DFT results

compound & space group & method & average volume per atom [Å3/atom] \\
\hline
V$_{3}$ZnC$_{2}$ & P6$_{3}$/mmc, no. 194 & r2SCAN & 10.9 \\
K3H2Br & P-3m1 & PBEsol+D3(BJ)-ATM & 24.9 \\